Computed values

At the LAK on r2SCAN geometries level, a Ga atom (neighbours O at 1.83, 1.91 and 1.95 Å; H at 1.54 Å; nearest metal Ga at 2.68 Å; 1.54 Å from the defect) at interstitial H (charge -1; as H on metal; nearest metals Ga at 1.5 Å, Ga at 2.5 Å, Ga at 2.6 Å, Zn at 3.2 Å and Ga at 3.4 Å) in amorphous InGaZnO4 of low density (5.53 g/cm³) (remark: such values missed their lab check; a learned potential made the glass; usually not the lowest form at this charge; includes a lasting rearrangement of the glass) shows a gallium-71 quadrupolar coupling C_Q of 34.0 MHz and an asymmetry parameter η of the electric field gradient tensor of 0.68.